r²SCAN+D4 gives a (110) slab of ordered Mg0.75Zn0.25O in P4/mmm (6.3 Å thick film) an E_vac − E_CBM of 1.95 eV.
PBE+D3(BJ) predicts that a free-standing 2D crystal of ordered GaTe0.5Se0.5 in R3m (1-layer) has a cleavage energy Ecl of 0.31 J/m^2.
GGA-PBE gives WC-type NbN (remark: doubtful: it includes the strain energy of another functional's geometry) a ΔHf of -1.12 eV per atom. In the lab, NbN (phase not stated) shows a formation enthalpy of -236.4 kJ/mol (298.15 K).
GGA-PBE gives a free-standing 2D crystal of Ga6Te5S (remark: doubtful: the cell and its end members may not have kept one structure) an enthalpy of mixing from the two-dimensional end members GaS and GaTe of the same structure type of 12.52 meV per atom.
GGA-PBEsol gives AlGaSb2 in P-4m2 a Debye temperature (elastic) of 267.2 K.
GGA-PBEsol predicts that ilmenite TiFeO3 in R-3 has a DOS near EF (about ±0.4 eV) of 0.379 states/eV per atom, a spin polarization around the Fermi energy of -99.56 % and a maximum local spin moment of 3.321 μ_B. When it is measured, the ordered moment is 4 μB (ilmenite, for Fe).
GGA-PBE gives ZnAl2O4 spinel an average high-frequency dielectric constant of 3.455, a static refractive index n(0) averaged over directions of 1.859 and a birefringence Δn (ne − no) of 0.000. Experiment gives it a refractive index of 1.78 (single crystal, at 589 nm, 298 K).
GGA-PBEsol gives a sheet of SnSb2Te4 an ionization potential of 4.87 eV.
BLYP gives a (100) slab of LaRu2Si2 in I4/mmm (4.2 Å thick film) a work function φ of 3.82 eV.
LDA+U predicts that Rb2NaAgTi2O6 in C2 (remark: doubtful) has a harmonic average of the effective mass of holes over crystal directions of 2.297 m0.
vdW-DF-cx gives HfSnS4 in C2/m a ΔHf of -1.14 eV per atom.
GGA-PBE predicts that BaSr3 in Fm-3m has a DOS near EF (about ±0.4 eV) of 1.374 states/eV per atom, a G_Hill of 3.85 GPa, a Hill Young's modulus EH of 10.30 GPa, a mixing energy relative to Sr and Ba in the Im-3m structure of -2.488 meV per atom and a Poisson's ratio (Hill) of 0.337.
HSE06@PBE predicts that wurtzite ZnSe has a calculated minimum direct band gap of 2.153 eV. When it is measured, the band gap is 2.8 eV (wurtzite).
GGA-PBE predicts that a neutral interstitial N atom in Ni in R-3m ((111)-oriented, in-plane biaxial strain of +1.6%, supercell size 27 atoms) has a maximum displacement of a host atom from its unrelaxed position of 0.072 Å.
GGA-PBEsol predicts that LiCu2F5 in Cmcm has a total magnetic moment per atom of 0.25 μB/atom.
GGA-PBE predicts that a (010) slab of ScTaO4 in C2/c (10.8 Å thick film) has an ionization potential of 6.53 eV.